Simulation summary

Task: estimate the PBEsol on r2SCAN geometries result for the (110) antiphase boundary in SiC [F4̄3m] (with in-plane displacement from the ideal configuration, normal strain ε⊥ = +3%, including work against constant σ⊥) (remark: not checked against measurements).
Answer: fault energy per unit area 1878 mJ/m²